Calculated properties

| Compound | Space group | Case | Functional | Result |
|---|---|---|---|---|
| rhombohedral CaSn₂(OH)₆ | R3̄ | - | DFT-r2SCAN | volume 13.4 Å³/atom |
| trigonal Mo₂Re | P3̄m1 | - | DFT-r2SCAN | density 13.65 g/cm³; energy above competing phases 42 meV/atom; cohesive energy 6.18 eV/atom; states at Fermi level 0.83 per eV per atom |
| orthorhombic copper(II) metasilicate | Pmma | - | r2SCAN+U | bulk modulus 50 GPa |
| orthorhombic LiMg₂SbP | Cmcm | - | DFT-r2SCAN | least plasma energy over polarisations 0.13 eV; ratio of the second-greatest to the greatest of the three principal plasma energies 0.47; share of sunlight that a flat surface absorbs 59 %; plasmonic quality −ε1/ε2 at 1064 nm 3.71; reflectance at 1064 nm 41 %; contrast of the reflectance between polarisations at 1064 nm 93 points |
| rhombohedral ScSb₃Te₆ | R3̄m | - | r2SCAN+rVV10 | lattice thermal conductivity in its best direction at 300 K by the Boltzmann equation in r2SCAN 1.89 W/(m K) |
| tetragonal CsCuO | I4₁/amd | - | DFT-r2SCAN | calculated least direct gap 1.73 eV; calculated band gap with spin-orbit coupling 1.72 eV |
| monoclinic CdAu₂SnS₄ | C2/c | - | HSEsol | energy of formation -0.35 eV/atom |
| tetragonal AgHg₂AlTe₄ | I4̄ | - | DFT-r2SCAN | net moment 0.00 μB/atom |
| monoclinic Cu₂InSbS₄ | Cm | - | a switching path (energies and Berry phases in r2SCAN+rVV10) | ideal switching field 58.6 MV/cm |
| tetragonal Ta₂BeB₂ | P4/mbm | (210) surface plane | DFT-r2SCAN | surface energy 2.74 J/m2 |
| rhombohedral CoRu₃Sb₉Te₃ | R3 | - | Slack's formula on r2SCAN's elastic constants | lattice thermal conductivity at 300 K by Slack's formula 10.4 W/(m K) |
| LaSn6Ru3IrTe6 | R-3 | - | DFT-r2SCAN | net moment 0.00 μB/atom |